{"formula": "Zn2CdMgTe4", "sg": "P-42m, #111", "xc": "mBEEF", "average electron effective mass [m0]": 0.13}
{"formula": "K2Na2STe", "sg": "P4mm", "xc": "DFT-HSE06", "theoretical minimum vertical band gap [eV]": 2.813}